Calculated properties

Formula, System, Method, Remark, Result
metal-insulator-metal stack of amorphous HfO2 and amorphous SiO2 with TiN(001) electrodes (oxygen excess of 1.7 nm⁻²), added N atom (bonded to 1 Ti at 1.89 Å and 2 Hf at 1.96 to 2.07 Å; 2.0 Å into the amorphous HfO2 from the electrode's outer plane) at N on O's site (2.0 Å into the amorphous HfO2 from the electrode's outer plane) in a stack, DFT-r2SCAN, one small model of the interface, Bader charge of N (ground state) -1.58 e; gain of electrons on the atom with a core hole (in the bands within about 1 eV of the Fermi level) -0.01
isolated Mo adatom on Ru(0001) with 25% Ti in the top layer, -, r²SCAN+rVV10, not checked against measurements; the added element's arrangement is assumed, hopping diffusion barrier in the easiest direction 1.605 eV